DFT results

CuLu3O6 (space group P-1, No. 2) was studied in MACE-MPA-0 (machine-learned potential) (remark: without LO-TO splitting), where its highest Γ-point phonon frequency equals 614 1/cm.

Within DFT (PBEsol), MgAl2B6 (space group P6/mmm) (remark: without LO-TO splitting) is found to have a highest Γ-point phonon frequency of 966 1/cm.

Within HSE06 hybrid DFT, tungsten digermanide (space group I4/mmm, No. 139) (uniaxial strain ∥ [110]: -1%) (remark: without LO-TO splitting) is found to have a highest Γ-point phonon frequency of 283 1/cm.

CaS3 (space group Aea2) (on the lattice of SrS3) was studied in PET-OMAD-S (machine-learned potential) (remark: without LO-TO splitting), where its highest Γ-point phonon frequency equals 465 1/cm.

AlB3P2Sb2 (space group Cmm2, No. 35) (P = 3 GPa) was studied in HSE06 hybrid DFT (remark: without LO-TO splitting), where its highest Γ-point phonon frequency equals 666 1/cm.

Within DFT (PBEsol), Mn2CoZn (space group P4mm) (at 5 GPa) (remark: doubtful; without LO-TO splitting) is found to have a highest Γ-point phonon frequency of 282 1/cm.

NaRhCl6 (space group R-3) was studied in DFT (PBEsol) (remark: without LO-TO splitting), where its highest Γ-point phonon frequency equals 338 1/cm.

Within DFT (PBEsol), Ca4N2ClI (space group P-6m2) (remark: without LO-TO splitting) is found to have a highest Γ-point phonon frequency of 485 1/cm.

AgCs3Te (space group P6_3/m, No. 176) was studied in r2SCAN meta-GGA (remark: without LO-TO splitting), where its highest Γ-point phonon frequency equals 141 1/cm.

Ta2LaGe2 (space group I4/mmm, No. 139) was studied in MACE-MPA-0 (machine-learned potential) (remark: without LO-TO splitting), where its highest Γ-point phonon frequency equals 207 1/cm.

VFeF6 (space group R-3) (-1% biaxial strain in the (0001) plane) was studied in r2SCAN meta-GGA (remark: without LO-TO splitting), where its highest Γ-point phonon frequency equals 550 1/cm.

Ga2AlLa (space group P-3m1, No. 164) was studied in PET-MAD-S 1.6 (machine-learned potential) (remark: without LO-TO splitting), where its highest Γ-point phonon frequency equals 274 1/cm.

AgLaBaS3 (space group Cmcm, No. 63) (uniaxial strain ∥ [001]: +1.5%) was studied in MACE-MPA-0 (machine-learned potential) (remark: without LO-TO splitting), where its highest Γ-point phonon frequency equals 252 1/cm.

CuAl (space group P6/mmm, No. 191) (uniaxial strain ∥ [1-100]: -2.4%) was studied in r2SCAN meta-GGA (remark: doubtful: the k-mesh, or the interpolation on it, may be too coarse; without LO-TO splitting), where its highest Γ-point phonon frequency equals 361 1/cm.

Within vdW-DF-cx, B2 cobalt aluminide (space group Pm-3m, No. 221) (+2.4% shear, axes [110] and [001]) (remark: without LO-TO splitting) is found to have a highest Γ-point phonon frequency of 357 1/cm.

Within SevenNet-l3i5 (machine-learned potential), BeHgCd2S4 (space group R3m) (remark: without LO-TO splitting) is found to have a highest Γ-point phonon frequency of 573 1/cm.